When HfZr$_3$C$_4$ (Pm$\bar{3}$m) is calculated with r²SCAN+rVV10 (remark: doubtful: it includes the strain energy of another functional's geometry), the E$_{form}$ is -1.1 eV/atom.
When Cu$_2$AlGaO$_4$ (P$\bar{6}$m2) (superlattice with 2/2 periodicity) is calculated with PET-MAD-S 1.6 (machine-learned potential), the bulk elastic modulus is 175 GPa.
We ran HSE06+D3(BJ) on Hf2ZrS4Te2 (P3m1) (at 2 GPa) and found that its calculated band gap is 0.0 eV.
When Mo$_3$AlGa$_2$Sb$_3$ (Fmm2) ((100) biaxial strain, ε = -0.8%) is calculated with HSE06, the electronic density of states near the Fermi level (within about 0.2 eV) is 0.053 states/eV per atom, the strain energy per atom is 2.745 meV atom⁻¹ and the average in-plane stress (tensile positive) is -3.301 GPa.